With rev-vdW-DF2//r2SCAN+rVV10, we obtain for the reaction Ru(EtCp)2 → Ru(EtCp)* + EtCp* (Ru(EtCp)2 = bis(ethylcyclopentadienyl)ruthenium) at a full inhibitor layer of trichloro(propyl)silane (bound by Si(nPr)Cl3 → SiC3H7Cl2* + Cl*; 2.0 per nm²) on bare Cu(111) (1.48 nm² cell) (remark: not checked against measurements; a surface atom is drawn up, over an unknown barrier; from a constrained structure, not a true saddle; the inhibitors move aside, over an unknown barrier) a transition-state energy (relative to the separated reactants) of 1.92 eV, an activation barrier (from the adsorbed state) of 2.71 eV and a shift of the transition-state energy by the inhibitor (inhibited less uninhibited surface, each at its best site) of 1.82 eV.
With DFT-PBEsol, we obtain for anatase TiO2 with 1 Be for Ti and 1 W for Ti in 8 formula units (lowest arrangement found, stress-free, space group P1, the ideal anatase cell's axes a ≤ b) (remark: not checked against measurements; includes local shifts around the defects) a mean polar displacement of Ti along a of 0.007 Å, a mean polar displacement of Ti along b of 0.021 Å and a mean polar displacement of Ti along c of 0.031 Å.
With RPBE on rescaled rev-vdW-DF2 geometries, we obtain for a single Zn dopant replacing a host atom 3.1 Å under the W(100) surface (remark: the same calculation in rev-vdW-DF2 missed its lab check on pure metals) a substitution energy (Zn taken from solid Zn, W returned to solid W) of 1.14 eV and a segregation energy (from the like site 4.6 Å deep, negative if this site is favored) of -0.31 eV.
With LAK on r2SCAN geometries, we obtain for an O atom (bonded to 1 In and 3 Zn; 2.99 Å from the defect) at an O vacancy holding one H (charge -1; as H on metal; the missing O was bonded to 1 In, 1 Ga and 1 Zn; nearest metals Ga at 2.0 Å, In at 2.1 Å, Zn at 2.4 Å, In at 3.2 Å and Zn at 3.5 Å) in amorphous mixed oxide of indium, gallium and zinc in the atomic proportions 1:1:4 (remark: such values missed their lab check; a learned potential made the glass; it may ionize in a larger cell; metals trap two of the electrons, and in HSE06 such forms are almost never as stable as charge +1) a quadrupole coupling C_Q of ¹⁷O of -2.70 MHz.
Calculations on the Al_Si–H_i complex in quartz (silica) in P3_221, no. 154 (charge +1, spin 1/2, about C1 symmetry, nucleus: O with 2 Si at 1.59 to 1.63 Å, 2.62 Å from the atom with the most spin) with DD-PBE0 on HSE06 geometries (remark: HSE06, which gave the structure, may spread the hole too far) yield an isotropic ¹⁷O hyperfine coupling a of -1.10 MHz, an axial ¹⁷O hyperfine coupling b (A∥ = a + 2b) of -3.79 MHz, a quadrupole coupling eQVzz/h of ¹⁷O of -5.30 MHz and a net spin on the atom (in its Voronoi cell) of 0.018 electrons.
With r2SCAN-D4//ωB97X-D3(BJ), we obtain for gaseous HfMeF3 (name: trifluoro(methyl)hafnium) (remark: not checked against measurements) a vertical ionization energy of 10.75 eV, an adiabatic ionization energy of 9.82 eV, an adiabatic electron affinity of 0.13 eV and an anion vertical detachment energy of 1.58 eV.
With DFT-HSE06, we obtain for the O-site N dopant in amorphous InGaZnO (In/Ga/Zn = 2/1/2) (nearest neighbors of the original O atom: Zn (1.88 Å), Ga (2.07 Å), In (2.16 Å), In (2.34 Å), E_F = E_C, vs. ½N2 and ½O2) (remark: a learned potential made the glass; not checked against measurements, and a related check on crystals missed; a single hole may be bound too weakly; one site in one model) a formation energy (charge 0) of 4.74 eV.
With RPBE//rev-vdW-DF2, we obtain for CHC adlayer on the Al/Co-terminated CoAl(110) surface (supercell area of 0.91 nm²) (remark: not checked against measurements) a mean formation energy per adsorbate (1.1 per nm², against CH4(g) and H2(g)) of 3.15 eV, a mean formation energy per adsorbate (4.4 per nm², against CH4(g) and H2(g)) of 3.01 eV, a mean formation energy per adsorbate (5.5 per nm², against CH4(g) and H2(g)) of 3.25 eV, a mean formation energy per adsorbate (6.6 per nm², against CH4(g) and H2(g)) of 3.43 eV, a mean formation energy per adsorbate (7.7 per nm², against CH4(g) and H2(g)) of 3.74 eV and a mean formation energy per adsorbate (8.8 per nm², against CH4(g) and H2(g)) of 4.03 eV.
With B2GP-PLYP-D3(BJ)//ωB97X-D3(BJ), we obtain for the reaction NbI3(g) + e⁻ → NbI2⁻(g) + I(g) (remark: not checked against measurements; includes a large, rough spin-orbit shift) a thermochemical threshold energy at 0 K of 1.20 eV.
With ωB97X-D3(BJ), we obtain for the reactant complex of the gas-phase abstraction Ir(MeCp)(cod) + H → Ir(cyclo[C(CH2)CHCHCHCH])(cod) + H2 (doublet; cod: 1,5-cyclooctadiene) an entropy at 298 K and 1 bar relative to the separated reactants of -62.5 J/(mol K), a total Hirshfeld charge on the first reactant's atoms of -0.02 e and a net spin population on the first reactant's atoms of 0.03.
With PBEsol on HSE06 geometries, we obtain for the N_O–v_Zn complex in InGaZnO4 (IGZO) in P2/m, no. 10 (Ga and Zn ordered in rows, charge -2, spin 1/2, on the O site with 2 Ga and 2 Zn at a mean 2.03 Å, about Cs symmetry, nucleus: Ga with 4 O at 1.89 to 2.05 Å and 1 N at 1.90 Å, 1.9 Å from the atom with the most spin, mean of 2 alike) a quadrupole coupling eQVzz/h of ⁶⁹Ga of -19.9 MHz and a net spin on the atom (in its Voronoi cell) of -0.005 electrons.
With HSE06 ΔSCF, we obtain for an N atom (bonded to 3 Si at 1.72 to 1.79 Å; 0.0 Å from the defect's centre; 5.1 Å into the amorphous Si3N4 from the interface) at an N dangling bond (backed by three Si) (charge -1; 5.1 Å into the amorphous Si3N4 from the interface) in a stack of Si3N4 on Si(111) (remark: atoms' shifts narrowly missed their lab check; one small model of the interface) a core-level N 1s binding-energy shift (relative to the mean line inside the amorphous Si3N4 without the defect) of -0.63 eV.
With ωB97M-V//ωB97X-D3(BJ) (ωB97X-V for some structures), we obtain for the product adduct of MoCl4 and SiCl(NH2)3 resulting from the gas-phase reaction between MoCl5 and Si(NH2)3 (triplet; second reactant: a molecular model of a K centre, which is a threefold Si with an unpaired electron; surface modeled: silicon nitride) (remark: not checked against measurements) an enthalpy at 298 K relative to the separated reactants of -478.7 kJ/mol.
With r2SCAN ΔSCF on r2SCAN+rVV10 geometries, we obtain for a surface Hf atom (bonded to 7 O; 1.5 Å below the adsorbate-free surface's top heavy atom) beside intact adsorbed O3 on hydroxylated m-HfO2(-111) with terminal and bridging OH coverages of 2.3 and 2.3 nm⁻² (surface coverage 0.76 nm⁻²) (remark: its lab check passed, but had no case like this; less sure for a transition metal in a compound) a core-level Hf 4f7/2 binding-energy shift (relative to the substrate's own line) of 0.32 eV, an initial-state part of the Hf 4f7/2 shift (relative to the substrate's own line) of 0.20 eV and a final-state (screening) part of the Hf 4f7/2 shift (relative to the substrate's own line) of 0.12 eV.
With ωB97M-V/SMD//B3LYP-D4 with 12 explicit outer waters, we obtain for [Co(C2H4NO2)(H2O)4]+ in water (octahedral, quartet, ligand bound by 1 O on N and 1 carbonyl O, protonated at amide N; ligand, in any protonation state: acetohydroxamate) a total intrinsic atomic orbital charge on the outer waters of 0.19 e.
With harmonic transition-state theory on RPBE//rev-vdW-DF2, we obtain for the elementary step SiCl3I* + * → SiCl2I* + Cl* on NbSi2(10-12) with Si termination (remark: further bonds break past the saddle) a log10 of the backward rate constant in s⁻¹ (300 °C, per site at unit coverages) of -0.6 and a log10 of the reaction probability per collision from the gas (300 °C) of -12.0.